1. Sr2FeH6 in Fm-3m, (111) surface, 4.3 Å film: DFT (PBEsol) (remark: doubtful) CBM depth below vacuum 1.00 eV
2. ordered InP0.125As0.875 in I-42m, tetragonal: DFT (PBEsol) unit cell dimension a 6.068 angstrom, cell parameter along the c axis 24.23 angstrom
3. InGaNSb(11-20) surface in R3m, rhombohedral, 7.8 Å thick film: DFT (PBE) CBM depth below vacuum 4.17 eV
4. NbW2Mo2(010) surface in Cm, monoclinic, 4.5 Å thick film: DFT (PBE) work function φ 4.42 eV